Task: estimate the HSE06 on r2SCAN geometries result for an H atom (neighbours Zn at 1.70 Å (which has 3 O), In at 1.78 Å (4 O); nearest O at 2.50 and 2.57 Å) at interstitial H (charge -1; as H on metal; nearest metals Zn at 1.7 Å, In at 1.8 Å, Ga at 2.5 Å, Zn at 3.3 Å and Zn at 3.3 Å) in InGaZnO₄ (amorphous, quench rate = 270 K/ps) (remark: such values missed their lab check, which had only other elements; a learned potential made the glass; usually not the lowest form at this charge).
Answer: C_Q (e²qQ/h) of ²H 0.083 MHz and η (EFG) 0.14

Task: estimate the r2SCAN+rVV10 result for P42/nmc Hf₀.₇₅Zr₀.₂₅O₂ containing 1.56% uncompensated V_O per O site (stress-free, one quasi-random Hf24Zr8O63 cell) (remark: not checked against measurements).
Answer: BH 205 GPa and polycrystalline shear modulus in the Hill approximation 72 GPa

Task: estimate the B2GP-PLYP-D3(BJ)//ωB97X-D3(BJ) result for gaseous V(O)H3 (name: trihydridooxovanadium) (remark: not checked against measurements; lacks the spin-orbit correction).
Answer: adiabatic ionization potential with rearrangement of the cation 7.94 eV

Task: estimate the transition-state theory on r2SCAN+rVV10 result for MoCl5 adsorbed on a full inhibitor layer of ethanol (bound by EtOH → C2H5O* + ½ H2; 6.7 per nm²), less one molecule per cell, on bare W(110) (1.48 nm² cell) (remark: not checked against measurements; each molecule is taken to wait as the bound ion; it binds more strongly between the inhibitors; the adsorbed precursor is ionized, so this holds only at about one per cell; the reference layer relaxed to a lower form; with estimated vibrations).
Answer: Arrhenius activation energy for molecular desorption (400 °C) 2.28 eV, log10 A (s⁻¹), molecular desorption, 400 °C 16.8, log10 of the first-order rate constant for molecular desorption in s⁻¹ at 250 °C -5.1, log10 of the first-order rate constant for molecular desorption in s⁻¹ at 400 °C -0.2 and log10 of the first-order rate constant for molecular desorption in s⁻¹ at 550 °C 2.9

Task: estimate the r²SCAN result for an O atom (of a hydroxyl; neighbours In at 2.24 Å (which has 6 O), In at 2.28 Å (6 O), In at 2.36 Å (6 O); H at 0.974 Å; 0.97 Å from the defect) at interstitial H (charge +1; as a hydroxyl; nearest metals In at 2.5 Å, In at 2.6 Å, In at 2.7 Å, In at 2.9 Å and In at 3.1 Å) in amorphous In-Ga-Zn oxide (In:Ga:Zn = 10:1:1) (remark: not checked against measurements; a learned potential made the glass; includes a lasting rearrangement of the glass; without the cell's charged background, about 0.2 eV higher per unit of positive charge; with the core hole its sign may differ).
Answer: O 1s binding energy shift without final-state effects, relative to the O average in the defect-free film 1.18 eV and initial-state O 1s core-level binding energy shift relative to the same atom in the defect-free structure 1.33 eV

Task: estimate the transition-state theory on rev-vdW-DF2//r2SCAN+rVV10 result for the reaction O-H* + Ru(PhEt)(Et-chd) → O-Ru(PhEt)(Et-chd·H)* (Ru(PhEt)(Et-chd) = (1-ethyl-1,4-cyclohexadiene)(ethylbenzene)ruthenium) on amorphous HfO2 with 6.7 OH per nm² (1.19 nm² cell, gas at 10 Pa) (remark: this method missed its lab check on sticking probabilities; a lower path may exist; a structure isn't fully relaxed; crowded by its periodic images; one patch of a glass that a learned potential made; the product can fall back, so it assumes a further step that takes 1 s).
Answer: log10(net TOF / s⁻¹) at 150 °C, without competing reactions -10.0, log10(net TOF / s⁻¹) at 250 °C, without competing reactions -11.2, log10(net TOF / s⁻¹) at 350 °C, without competing reactions -12.1 and log10(net TOF / s⁻¹) at 450 °C, without competing reactions -12.7

Task: estimate the PBEsol result for the band of the Si-O stretch of OH bonded to Si (mixed with the bend of OH bonded to Si; motion of the slab's own bonds; 3 modes per cell) at the reacting site before the step O-H* + MoOCl4 → O-MoOCl3* + HCl on α-cristobalite SiO₂(101) with a single-silanol density of 4.9 nm⁻² (1.6 nm² cell).
Answer: average length of the stretching bonds 1.642 Å

Task: estimate the HSE06 + transition-state theory with r2SCAN prefactors result for missing oxygen atom in amorphous In-Ga-Zn oxide with In, Ga and Zn in the atomic ratio 1:1:2 (162-atom sample no. 5) (remark: a learned potential made the glass; not checked against measurements).
Answer: log10 of the defect diffusion coefficient in cm²/s at 100 °C, with the Fermi level at the CBM and trapping at charge 0 -21.8, log10 of the defect diffusion coefficient in cm²/s at 200 °C, with the Fermi level at the CBM and trapping at charge 0 -17.1, log10 of the defect diffusion coefficient in cm²/s at 300 °C, with the Fermi level at the CBM and trapping at charge 0 -14.1 and log10 of the defect diffusion coefficient in cm²/s at 400 °C, with the Fermi level at the CBM and trapping at charge 0 -12.0

Task: estimate the scalar-relativistic r2SCAN result for an isolated N⁰–Ge⁰ atom pair (lowest electronic state found, the interaction energy over the bare nuclei's repulsion) (remark: not checked against measurements).
Answer: φ(r = 0.125 Å) 0.412, φ(r = 0.15 Å) 0.356, φ(r = 0.2 Å) 0.270, φ(r = 0.25 Å) 0.212, φ(r = 0.3 Å) 0.172 and φ(r = 0.35 Å) 0.139

Q: What does B3LYP-D4/C-PCM give for the third transition state in the aqueous cleavage of the Si-O bond of Si(OSi(OH)3)2F-OSi(OH)3 (a cluster model of SiO2) by water (helped by H3PO4) (3 further explicit waters, etchant at 1 mol/L, associative path; at this point: H transfer)?
A: The length of the Si–O bond to the leaving group is 1.891 Å and the magnitude of the imaginary wavenumber is 527 cm⁻¹.

Q: What does HISS give for an O vacancy with added N near the interface of amorphous HfO2 on amorphous InGa3Zn2O8 (2.5 Å into the amorphous InGa3Zn2O8 from interface 1) (remark: one site in one model; shallow levels aren't counted; includes a wider rearrangement of the stack; its depth differs with its charge)?
A: The stable charge state at the VBM of amorphous InGa₃Zn₂O₈ is 4 e and the thermodynamically stable charge state for EF at the a-InGa₃Zn₂O₈ CBM is -1 e.

Q: What does ωB97M-V//ωB97X-D3(BJ) give for gaseous Fe(CO)2(NO)2 (name: dicarbonyldinitrosyliron) (remark: not checked against measurements; spin-contaminated; not a one-electron transition, so may not be a spectrum's first strong band)?
A: The vertical detachment energy of the anion is 2.50 eV.

Q: What does optB88-vdW//rev-vdW-DF2 give for MoOCl₄* → MoCl₄* + O* on Mo(111) (remark: the same calculation in rev-vdW-DF2 missed its lab check; it probably has a faster way to split; only an estimate, as no saddle converged; a reactant or product has no intact minimum)?
A: The transition-state energy referenced to the vapor-phase reactant is -6.12 eV.

Task: estimate the r2SCAN+rVV10 result for the band of the C-C stretch of CH3 bonded to C (mixed with the N-C stretch of CH3 bonded to N; rock of CH3 bonded to C; the lower in wavenumber of 2 such; one mode per cell) at the reacting site after the step O-H* + Hf(NEtMe)4 → O-Hf(NEtMe)3* + HNEtMe on Ge(100)-(2×1), with one OH and one H on each dimer, and every OH on the same side of the row (1.3 nm² cell) (remark: not checked against measurements; this method's intensities are noisy on Si and Ge, and weak ones by twofold or more; the product may have lower forms).
Answer: infrared band strength per cell for out-of-plane polarisation 4.8 km/mol

Task: estimate the r2SCAN-D4//ωB97X-D3(BJ) result for the gas-phase dissociation MeOCH2CH2OMe → CH3OCH2CH2OCH2 + H (parent molecule: 1,2-dimethoxyethane) (remark: not checked against measurements).
Answer: bond dissociation energy at 0 K 3.87 eV

Q: What does DD-RSH-CAM give for a C interstitial defect in B3 aluminium phosphide (remark: a lower state may be missing; this method missed its lab check)?
A: The highest thermodynamically stable charge state is 2 e.

Q: What does PBE0-D3(BJ) give for the gas-phase reaction Zn(N(CH3)2)(C2H5) → ZnH(N(CH3)2) + C2H4 (remark: not checked against measurements)?
A: The molar reaction enthalpy at 298 K is 114.9 kJ mol⁻¹ and the ΔS_rxn (298 K, 1 bar) is 130 J/(mol K).

Q: What does rev-vdW-DF2//r2SCAN+rVV10 give for the reaction NH2(surface) + HBr(g) → Br(surface) + NH3(g) on NH₂/NH₃-terminated AlN(0001) (3:1, one ligand on every top Al) after NH₂-to-Br exchange at 6.0 sites/nm² (1.00 nm² cell) (remark: not checked against measurements; a rebuilt layer, which a real surface needn't reach; the polar slab has an unscreened field)?
A: The coverage-averaged reaction energy, 0 → this coverage is -0.61 eV and the average ΔE of reaction over the coverage range from 3.0 per nm² to the present coverage is -0.39 eV.

Q: What does r²SCAN give for an O atom (bonded to 2 In and 2 Zn; 3.12 Å from the defect) at interstitial H (charge +1; as a hydroxyl; nearest metals In at 2.6 Å, In at 2.7 Å, In at 2.8 Å, Ga at 2.8 Å and In at 2.9 Å) in amorphous mixed oxide of indium, gallium and zinc in the atomic proportions 3:1:2 (remark: not checked against measurements; a learned potential made the glass; without the cell's charged background, about 0.2 eV higher per unit of positive charge; with the core hole its sign may differ)?
A: The O 1s binding energy shift without final-state effects, relative to the O average in the defect-free film is 0.14 eV and the initial-state O 1s core-level binding energy shift relative to the same atom in the defect-free structure is 0.17 eV.

Task: estimate the r2SCAN with spin–orbit coupling result for orthorhombic NbReSi (niobium rhenium silicide) (Ima2, No. 46) (r2SCAN structure, axes c < a < b).
Answer: ballistic-limit conductance per cross-sectional area, current crossing the (111) plane 0.199 ×10¹⁵ S/m²

Task: estimate the ωB97M-V result for the gas-phase reaction Ti(NHMe)4 → TiH(NHMe)3 + HN=CH2 (remark: not checked against measurements; the saddle lies below the separated products).
Answer: enthalpy of activation at 298 K (one step) 182.6 kJ mol⁻¹, ΔG‡ (298 K, 1 bar), one step 191 kJ mol⁻¹, ΔG‡ (500 K, 1 bar), one step 194 kJ mol⁻¹, ΔG‡ (700 K, 1 bar), one step 198 kJ mol⁻¹ and activation entropy ΔS‡ at T = 298 K and p = 1 bar for a single step -26 J/(mol K)

Task: estimate the CCSD(T)//ωB97X-D3(BJ) result for the gas-phase EI fragmentation TaOF₂ + e⁻ → [TaOF]⁺ + F + 2e⁻ (remark: not checked against measurements).
Answer: thermochemical reaction threshold ΔE(0 K) 14.81 eV

Task: estimate the r2SCAN with semicore states result for a Zn atom (bonded to 5 O at 2.01 to 2.34 Å) in amorphous In-Ga-Zn oxide (In:Ga:Zn = 2:1:1) (defect-free, quenched sample 4) (remark: such values missed their lab check; a learned potential made the glass).
Answer: ⁶⁷Zn NQCC (C_Q) 4.3 MHz

Task: estimate the rev-vdW-DF2 result for an ordered monolayer of the silanetriol C4H12O3Si (O-H* + R-Si(OH)3 → O-Si(OH)2R* + H2O, R = butyl) on hydroxylated α-Al2O3(0001), with 15.3 bridging OH per nm² (3.41 molecules per nm², 2 per cell) (remark: not checked against measurements; the silanes aren't cross-linked).
Answer: reaction energy per molecule relative to the uncoated surface and gas-phase molecules (negative = favorable) -0.75 eV and SAM formation energy per area vs the unfunctionalized surface and gas-phase precursor (favorable when negative) -2.5 eV/nm²

Task: estimate the harmonic transition-state theory on optB88-vdW//rev-vdW-DF2 result for the surface reaction Ru(CH₃C(CH₂)C(CH₂)CH₂)_ads → Ru_ads + CH₃C(CH₂)C(CH₂)CH₂_ads on Ru(10-15) (remark: the same calculation in rev-vdW-DF2 missed its lab check on barriers; the saddle has no imaginary mode on a rigid slab; the barrier may be far too high, as the path may not begin at the reactant's lowest pose).
Answer: log10 of the forward rate constant in s⁻¹ at 200 °C 4.8, log10 of the forward rate constant in s⁻¹ at 300 °C 6.3, log10 of the forward rate constant in s⁻¹ at 400 °C 7.4 and log10 of the site-normalized backward rate constant in s⁻¹ at unit coverages, 300 °C 7.9

Q: What does PBEsol (partly with r2SCAN force constants) + T-matrix and Boltzmann transport give for Mn on Si's site in zinc-blende GeSi (F-43m) (ordered model, neutral, 3 unpaired electrons, 1e20 defects/cm³) (remark: the same calculation in r2SCAN missed its lab check; leaves out scattering by the defect's spin or reorientation; rough, as its electronic state depends on the k-points; the real, disordered material conducts heat much less well)?
A: The mode-averaged phonon-defect scattering rate at 0.5 THz with only the interatomic force constants (IFCs) perturbed is 0.43 ns⁻¹, the mode-averaged phonon-defect scattering rate at 1 THz with only the interatomic force constants (IFCs) perturbed is 16 ns⁻¹, the mode-averaged phonon-defect scattering rate at 1.5 THz with only the interatomic force constants (IFCs) perturbed is 370 ns⁻¹, the mode-averaged phonon-defect scattering rate at 2 THz with only the interatomic force constants (IFCs) perturbed is 120 ns⁻¹, the mode-averaged phonon-defect scattering rate at 3 THz with only the interatomic force constants (IFCs) perturbed is 88 ns⁻¹ and the mode-averaged phonon-defect scattering rate at 4 THz with only the interatomic force constants (IFCs) perturbed is 88 ns⁻¹.

Task: estimate the r²SCAN result for an O atom (bonded to 2 In, 1 Ga and 1 Zn; 3.29 Å from the defect) at an O vacancy (charge 0; the missing O was bonded to 2 In and 1 Zn; nearest metals In at 1.7 Å, Zn at 1.8 Å, In at 1.9 Å, In at 3.3 Å and Zn at 3.3 Å) in amorphous In-Ga-Zn oxide (In:Ga:Zn = 3:1:1) (remark: not checked against measurements; a learned potential made the glass; it may ionize in a larger cell; includes a lasting rearrangement of the glass; with the core hole its sign may differ).
Answer: O 1s binding energy shift without final-state effects, relative to the O average in the defect-free film -0.41 eV and initial-state O 1s core-level binding energy shift relative to the same atom in the defect-free structure -0.29 eV

Task: estimate the HISS result for a regular Ge-Ge bond site in the near-interface region of Ge(001) with a nitrided GeO₂ dielectric (1.1 Å into the Ge from interface 2, total charge 0, reaction: among the atoms of Ge-Ge + H2O, a step that breaks Ge-Ge and O-H and forms Ge-H and Ge-H) (remark: one path at one site in one model; a more direct path may be much lower; not checked against measurements).
Answer: ETS − E(site⁰) − E(H₂O, gas) 2.66 eV

Q: What does r²SCAN give for interstitial Ru in a-SiOₓ with stoichiometry parameter x = 1.5 (mean over cells' lowest sites) (remark: not checked against measurements; the glass is a bond-switching model)?
A: The donor level (+1/0) above Ev is 0.44 eV and the acceptor ionization energy (0/−1) is 2.53 eV.

Task: estimate the ωB97M-V//ωB97X-D3(BJ) result for gaseous IrCl (name: iridium monochloride).
Answer: ground state multiplicity M 3

Task: estimate the HSE06-D3(BJ)//r2SCAN+rVV10 with a ωB97M-V cluster correction result for the etch step (*Si)(*SiH)2SiH + NH3(g) → (*SiH)2SiH(NH2) + *SiH (NH3 breaking the Si-Si back bond) on H-terminated Si(110) (one H per surface Si atom) (1.25 nm² cell) (remark: not checked against measurements).
Answer: E_ads of the reactant (negative if bound) -0.15 eV and reaction energy ΔEr (product relative to isolated reactants) 0.16 eV

Task: estimate the r2SCAN on HSE06 geometries result for a vacancy of O next to a vacancy of O in HfSiO4 (I41/amd) (charge -3, spin 1/2, about C1 symmetry, nucleus: O with 1 Si at 1.62 Å and 2 Hf at 2.09 to 2.26 Å, 2.26 Å from the atom with the most spin).
Answer: ¹⁷O quadrupole coupling constant -3.02 MHz and Voronoi spin population of the atom 0.046 electrons